DFT results

We ran r2SCAN+rVV10 on NiAs-type TiS and found that its shear modulus μ is 87 GPa and its E-modulus is 218 GPa.
When Cs2AgNdBr6 [Fm-3m] is calculated with hybrid DFT (HSE06) (remark: 4f levels left out), the theoretical direct band gap is 4.77 eV and the theoretical electronic band gap E_g with SOC included is 4.51 eV.
We ran Boltzmann equation in r2SCAN+rVV10 on Br1 Sb1 Sr2 [No. 166] and found that its coherence fraction κ_C/(κ_P + κ_C) at 300 K from r2SCAN BTE calculations is 9.38 %, its highest-to-lowest directional ratio of lattice thermal conductivity κ_l at 300 K obtained by solving the BTE with r2SCAN force constants is 1.22, its minimum principal component of κ_ph(300 K) from the BTE at the r²SCAN level is 0.78 W/(m·K), its mean ratio of phonon line width to phonon frequency at 300 K (DFT-BTE, r2SCAN) is 5.08 % and its BTE-calculated mean phonon thermal conductivity κ_ph at 300 K using the r²SCAN functional is 0.89 W/(m·K).
We ran HSE06+D3 on Cu2GeTe2Se [Cmc21] and found that its magnetization M is 0.00 μ_B/atom.
When O15 Sr5 Ta4 [No. 164] is calculated with r2SCANh, the electronic dielectric constant is 4.04, the lowest zone-centre optical mode frequency is -118 1/cm and the highest Γ-point phonon frequency including LO–TO splitting is 916 1/cm.
We ran TASK on Al5Sb3Te3 [Pmm2] and found that its theoretical smallest vertical gap minus fundamental gap at the TASK level is 0.00 eV.
We ran DFT (r2SCAN) on Mo3 W4 [No. 139] and found that its r2SCAN electron-phonon resistivity at 300 K in the lowest-resistivity direction is 6.30 μΩ cm.
When Bi3 In5 [No. 140] is calculated with DFT (LDA), the heat of formation is 0.02 eV/atom.